DFT results

When Sc<sub>3</sub>SiSe<sub>2</sub> in C2/c, #15 is calculated with r2SCAN+rVV10, the energy of formation is -1.57 eV/atom. We ran r2SCANh on MnSn15O32 in Fmmm and found that its energy of formation is -1.85 eV/atom. When WBe<sub>8</sub>Sn<sub>3</sub>Si<sub>4</sub>P<sub>16</sub> in I-4, #82 is calculated with DFT (r2SCAN), the energy of formation is -0.29 eV/atom. When Pt<sub>6</sub>AlSn in P4/mmm, #123 is calculated with DFT (r2SCAN), the energy of formation is -0.56 eV/atom.